Calculated properties

clean anatase TiO2(101), Cl atom (bonded to Mo, and to Ti of the surface) of intact adsorbed MoO2Cl2, surface concentration Γ = 0.86 nm⁻² | r²SCAN+rVV10 (remark: partly dissociated, with a bond stretched by over 18%) | Cl–Mo bond length 2.70 Å | Cl–Ti bond length to the surface 2.46 Å | Δz above the uppermost heavy atom of the adsorbate-free surface 1.7 Å
adlayer of Cp on Si-terminated CoSi2(111), surface cell area 1.12 nm² | r²SCAN+rVV10//rev-vdW-DF2 (remark: not checked against measurements) | mean energy of formation per adsorbate from CH4(g) and H2(g) at 0.9 per nm² 5.89 eV | mean energy of formation per adsorbate from CH4(g) and H2(g) at 1.8 per nm² 6.01 eV | mean energy of formation per adsorbate from CH4(g) and H2(g) at 2.7 per nm² 6.11 eV
an isolated pair of neutral Sr and Os atoms, lowest electronic state found, relative to the separate atoms | scalar-relativistic Hartree-Fock (remark: not checked against measurements) | interaction energy ΔE_int at 0.35 Å 9783.4 eV | interaction energy ΔE_int at 0.4 Å 6732.2 eV | interaction energy ΔE_int at 0.45 Å 4739.4 eV | interaction energy ΔE_int at 0.5 Å 3358.3 eV | interaction energy ΔE_int at 0.6 Å 1775.1 eV | interaction energy ΔE_int at 0.7 Å 1020.0 eV
reaction CHCCHCHC* → CCHCHC* + CH* on Mo/Si-terminated tetragonal MoSi2(110) | rev-vdW-DF2 (remark: this method missed its lab check) | activation barrier relative to the adsorbed reactant 1.33 eV